Simulation summary

cubic rubidium cadmium fluoride RbCdF3 (space group Pm-3m, cubic) was studied in SevenNet-0 (machine-learned potential), where its longitudinal speed of sound in a polycrystal equals 4.253 km/s, its transverse speed of sound in a polycrystal equals 2.189 km/s and its elastic Debye temperature equals 276.9 K. Measurements on it find a longitudinal speed of sound of 4.387 km/s (cubic perovskite, 298 K, Hill average of single-crystal elastic constants, ultrasonic pulse), a transverse speed of sound of 2.274 km/s (perovskite (cubic), 298 K, Hill average from single-crystal constants, ultrasonic pulse) and a Debye temperature of 294.5 K (perovskite (cubic), 298 K, from elastic constants, from room-temperature elastic constants, Hill average).
Within PBE, Ge is found to have a longitudinal speed of sound in a polycrystal of 4.806 km/s, a transverse speed of sound in a polycrystal of 2.929 km/s and an elastic Debye temperature of 334.4 K. Experimentally, it has a longitudinal speed of sound of 5400 m/s (low frequency), a transverse speed of sound of 3.2 km/s (cubic) and a Debye temperature of 360 K (diamond type).
Within PET-OMAD-S (machine-learned potential), GeC2Si7 (space group Cm) is found to have a longitudinal speed of sound in a polycrystal of 8.172 km/s, a transverse speed of sound in a polycrystal of 4.694 km/s and an elastic Debye temperature of 619.5 K.
Within PBEsol, orthorhombic InGa2P2As (space group Imm2, orthorhombic) is found to have a longitudinal speed of sound in a polycrystal of 5.165 km/s, a transverse speed of sound in a polycrystal of 2.918 km/s and an elastic Debye temperature of 341.9 K.
Within PET-OMat-S+D3(BJ) (machine-learned potential), In2AlGa3N6 (space group Cm) is found to have a longitudinal speed of sound in a polycrystal of 6.723 km/s, a transverse speed of sound in a polycrystal of 3.756 km/s and an elastic Debye temperature of 534.5 K.
Within r2SCAN, monoclinic SnGe2Si9 (space group Cm, monoclinic) is found to have a longitudinal speed of sound in a polycrystal of 7.120 km/s, a transverse speed of sound in a polycrystal of 4.305 km/s and an elastic Debye temperature of 508.8 K.
Within PBEsol, tetragonal yttrium indium vanadium oxide YInV2O8 (space group I-4, tetragonal) is found to have a longitudinal speed of sound in a polycrystal of 6.475 km/s, a transverse speed of sound in a polycrystal of 3.049 km/s and an elastic Debye temperature of 455.6 K.
Within MACE-MPA-0 (machine-learned potential), orthorhombic In2Ga2SbP3 (space group Cmm2, orthorhombic) is found to have a longitudinal speed of sound in a polycrystal of 4.636 km/s, a transverse speed of sound in a polycrystal of 2.475 km/s and an elastic Debye temperature of 278.4 K.
Within MACE-MPA-0+D3(BJ) (machine-learned potential), monoclinic SnSi3Ge2N8 (space group Pm, monoclinic) is found to have a longitudinal speed of sound in a polycrystal of 7.534 km/s, a transverse speed of sound in a polycrystal of 4.063 km/s and an elastic Debye temperature of 591.1 K.
cubic indium gallium antimonide In3GaSb4 (space group P-43m, cubic) was studied in PBE, where its longitudinal speed of sound in a polycrystal equals 3.480 km/s, its transverse speed of sound in a polycrystal equals 1.932 km/s and its elastic Debye temperature equals 196.1 K.
Within SevenNet-l3i5 (machine-learned potential), β-SiC is found to have a longitudinal speed of sound in a polycrystal of 10.70 km/s, a transverse speed of sound in a polycrystal of 6.276 km/s and an elastic Debye temperature of 945.9 K. Measurements on it find a longitudinal speed of sound of 11.2 km/s (cubic) and a Debye temperature of 1200 K (3C). Measurements on SiC (phase not stated) find a transverse speed of sound of 7.8 km/s (ceramic, armour-grade tile, density 3.154 g/cm3, ultrasonic).
Within GFN1-xTB (tight binding), B6P4SbAs (space group C222) is found to have a longitudinal speed of sound in a polycrystal of 8.708 km/s, a transverse speed of sound in a polycrystal of 5.414 km/s and an elastic Debye temperature of 758.7 K.
Within PBEsol, zincblende SiGe is found to have a longitudinal speed of sound in a polycrystal of 6.324 km/s, a transverse speed of sound in a polycrystal of 3.819 km/s and an elastic Debye temperature of 453.8 K.
the cadmium telluride CdTe was studied in PET-MAD-S 1.6 (machine-learned potential), where its longitudinal speed of sound in a polycrystal equals 2.911 km/s, its transverse speed of sound in a polycrystal equals 1.224 km/s and its elastic Debye temperature equals 125.7 K. As measured, it has a longitudinal speed of sound of 3.4 km/s (zincblende, 300 K), a transverse speed of sound of 1.7 km/s (zincblende, 300 K) and a Debye temperature of 160 K (cubic).
Within PBEsol, monoclinic Zn2ScInAl2O8 (space group C2/m, monoclinic) is found to have a longitudinal speed of sound in a polycrystal of 7.340 km/s, a transverse speed of sound in a polycrystal of 3.960 km/s and an elastic Debye temperature of 594.7 K.
Within r2SCAN, rhombohedral lanthanum hafnium zirconium oxide La4HfZr3O14 (space group R-3m, rhombohedral) is found to have a longitudinal speed of sound in a polycrystal of 6.708 km/s, a transverse speed of sound in a polycrystal of 3.737 km/s and an elastic Debye temperature of 510.0 K.